Computed values

Crystal, Space group, Functional, Result
Sr5PtAg, P21/m, DFT (r2SCAN), DOS at the Fermi level (SOC included) 0.72 per eV per atom
Ti5AlPb2, I4/mcm, DFT (r2SCAN), DOS at the Fermi level (SOC included) 0.79 per eV per atom
Ba2Ag4AuZn3, P-4m2, DFT (r2SCAN), DOS at the Fermi level (SOC included) 0.45 per eV per atom
Hf4PdGa, P4/mcc, DFT (r2SCAN), DOS at the Fermi level (SOC included) 0.67 per eV per atom
Hf2Rh5P, Pbam, DFT (r2SCAN), DOS at the Fermi level (SOC included) 0.06 per eV per atom; atomization energy per atom with SOC 6.16 eV atom⁻¹
Ba3Sn2Ge4, C2/m, DFT (r2SCAN), DOS at the Fermi level (SOC included) 0.06 per eV per atom
FeNiIr2, I-4m2, DFT (r2SCAN), DOS at the Fermi level (SOC included) 0.74 per eV per atom; atomization energy per atom with SOC 5.56 eV atom⁻¹
Mg4Ir2GeSi, P-6m2, DFT (r2SCAN), DOS at the Fermi level (SOC included) 0.24 per eV per atom
Mg6Pd5Pt, Cmmm, DFT (r2SCAN), DOS at the Fermi level (SOC included) 0.30 per eV per atom
SnIrS4, P2/m, r²SCAN+rVV10, DOS at the Fermi level (SOC included) 0.61 per eV per atom
LaAu2, P6/mmm, DFT (r2SCAN), DOS at the Fermi level (SOC included) 0.67 per eV per atom
Ta2NbMoS8, Pmm2, r²SCAN+rVV10, DOS at the Fermi level (SOC included) 0.23 per eV per atom
V2Rh9Pt, P4/mmm, DFT (r2SCAN), DOS at the Fermi level (SOC included) 0.86 per eV per atom; atomization energy per atom with SOC 5.44 eV atom⁻¹
PdPtZn4, C2/m, DFT (r2SCAN), DOS at the Fermi level (SOC included) 0.27 per eV per atom
Y6AgAu5, Cmmm, DFT (r2SCAN), DOS at the Fermi level (SOC included) 0.53 per eV per atom
Hf4MnCo3, Pmmm, DFT (r2SCAN), DOS at the Fermi level (SOC included) 0.36 per eV per atom; atomization energy per atom with SOC 5.47 eV atom⁻¹
Y2Fe3Ir2B4, Fmmm, DFT (r2SCAN), DOS at the Fermi level (SOC included) 0.49 per eV per atom; atomization energy per atom with SOC 5.90 eV atom⁻¹
Sc2Hf3ZrN6, C2/m, DFT (r2SCAN), DOS at the Fermi level (SOC included) 0.26 per eV per atom; atomization energy per atom with SOC 7.08 eV atom⁻¹
Sc3NiIr2, P4/mmm, DFT (r2SCAN), DOS at the Fermi level (SOC included) 0.46 per eV per atom; atomization energy per atom with SOC 5.79 eV atom⁻¹
Ti2Co2Pt, Cmcm, DFT (r2SCAN), DOS at the Fermi level (SOC included) 0.42 per eV per atom; atomization energy per atom with SOC 5.25 eV atom⁻¹
YIr2Ge4, Pnma, DFT (r2SCAN), DOS at the Fermi level (SOC included) 0.27 per eV per atom
Sc3Zr3CuTe2, P-62m, DFT (r2SCAN), DOS at the Fermi level (SOC included) 0.62 per eV per atom
SrCuIrO5, C2/c, DFT (r2SCAN), DOS at the Fermi level (SOC included) 0.28 per eV per atom
HfTa2Nb, Immm, DFT (r2SCAN), DOS at the Fermi level (SOC included) 1.40 per eV per atom; atomization energy per atom with SOC 6.79 eV atom⁻¹
La3Au2Zn9, Immm, DFT (r2SCAN), DOS at the Fermi level (SOC included) 0.56 per eV per atom
HfAgZn11, C2/m, DFT (r2SCAN), DOS at the Fermi level (SOC included) 0.20 per eV per atom
Pt3B, P6322, DFT (r2SCAN), DOS at the Fermi level (SOC included) 0.36 per eV per atom; atomization energy per atom with SOC 5.56 eV atom⁻¹
ScHf2Co4Si4, Immm, DFT (r2SCAN), DOS at the Fermi level (SOC included) 0.45 per eV per atom; atomization energy per atom with SOC 5.58 eV atom⁻¹
SrIn2Sn, P21/m, DFT (r2SCAN), DOS at the Fermi level (SOC included) 0.29 per eV per atom
CdSnSbAs, Cc, r²SCAN+rVV10, DOS at the Fermi level (SOC included) 0.001 per eV per atom
Sr2Pt3Zn4Sn, P-4m2, DFT (r2SCAN), DOS at the Fermi level (SOC included) 0.31 per eV per atom
Ca2Pt7GaAs3, I-4m2, DFT (r2SCAN), DOS at the Fermi level (SOC included) 0.31 per eV per atom